DFT results

MgZnTe2 [P-4m2], +2.4% axial strain along [001] at fixed cross-section / PBEsol / energy relative to the unstrained cell 3.050 meV/atom / uniaxial stress, positive in tension 1.386 GPa
HfPt2Au [I4/mmm], (001) in-plane biaxial strain of +1% / PET-MAD-S 1.6 (machine-learned potential) / energy relative to the unstrained cell 2.687 meV/atom / mean in-plane stress, positive in tension 2.583 GPa
2H-molybdenum(IV) telluride, under biaxial strain of +2% in the (0001) plane, other dimensions fixed / r2SCAN+rVV10 / energy relative to the unstrained cell 9.485 meV/atom / mean in-plane stress, positive in tension 2.974 GPa
rocksaline MgMoN2, (11-20) in-plane biaxial strain of +2.4% / PBEsol / energy relative to the unstrained cell 18.66 meV/atom / mean in-plane stress, positive in tension 12.73 GPa
SrCaSc4O8 [F-43m], (110) in-plane biaxial strain of +0.75% / PBEsol / energy relative to the unstrained cell 1.055 meV/atom / mean in-plane stress, positive in tension 1.672 GPa
Al5PSb4 [I-4], +2.4% biaxial strain in the (001) plane / LAK / energy relative to the unstrained cell 9.736 meV/atom / mean in-plane stress, positive in tension 2.220 GPa
BiSbTe5 [Cm], -3% axial strain along [010] at fixed cross-section / r2SCAN+D3(BJ) / energy relative to the unstrained cell 7.231 meV/atom / uniaxial stress, positive in tension -2.136 GPa
CuIn2AsSe2 [I-4m2], (001) in-plane biaxial strain of +3% / MACE-MPA-0 (machine-learned potential) / energy relative to the unstrained cell 7.781 meV/atom / mean in-plane stress, positive in tension 1.503 GPa
Ga5PAsSb3 [R3m], (10-10) in-plane biaxial strain of +1.6% / HSE06 / energy relative to the unstrained cell 5.445 meV/atom / mean in-plane stress, positive in tension 2.065 GPa
TaIrSi [F-43m], -2.25% biaxial strain in the (001) plane, other dimensions held / WC / energy relative to the unstrained cell 29.54 meV/atom / mean in-plane stress, positive in tension -12.37 GPa
Al6P3AsSb2 [P3m1], -0.5% [0001] uniaxial strain / PET-MAD-S 1.6 (machine-learned potential) / energy relative to the unstrained cell 0.260 meV/atom / uniaxial stress, positive in tension -0.684 GPa
magnesium boronitride [P4/mmm], (001) in-plane biaxial strain of +1.6% / MS0 / energy relative to the unstrained cell 4.264 meV/atom / mean in-plane stress, positive in tension 4.341 GPa
TiSi3C4 [P3m1], +1.6% uniaxial strain along [0001] / r2SCAN / energy relative to the unstrained cell 3.836 meV/atom / uniaxial stress, positive in tension 7.059 GPa
CdN6 [C2], -2.4% [100] uniaxial strain / SevenNet-l3i5+D3(BJ) (machine-learned potential) / energy relative to the unstrained cell 0.960 meV/atom / uniaxial stress, positive in tension -0.935 GPa
InAu2Sb [R-3m], +2.4% [1-100] uniaxial strain / PET-OMat-S (machine-learned potential) / energy relative to the unstrained cell -0.143 meV/atom / uniaxial stress, positive in tension -0.030 GPa
Sr2Bi2O7 [Imma], (010) in-plane biaxial strain of -0.5% / PBEsol / energy relative to the unstrained cell 0.446 meV/atom / mean in-plane stress, positive in tension -0.954 GPa